Computed values

rhombohedral Al₅As₂N₂P (R3m, #160) by HSE03 → density of states within about 0.2 eV of the Fermi energy 0.031 states/eV per atom
D022 niobium trialuminide, -2.4% (110) biaxial strain, out-of-plane dimension fixed by optB88-vdW → density of states within about 0.2 eV of the Fermi energy 0.154 states/eV per atom, mean carrier speed at the Fermi energy 2.862 10⁵ m/s, strain energy per atom 19.70 meV atom⁻¹, mean biaxial stress (tension positive) -8.660 GPa
GaBAsSb (Pmm2), at 6 GPa by DFT (PBEsol) → density of states within about 0.2 eV of the Fermi energy 0.071 states/eV per atom
CaCuO2 (P4/mmm), -0.8% biaxial strain in the (110) plane by WC → density of states within about 0.2 eV of the Fermi energy 0.176 states/eV per atom, mean carrier speed at the Fermi energy 6.675 10⁵ m/s, strain energy per atom 1.320 meV atom⁻¹, mean biaxial stress (tension positive) -2.338 GPa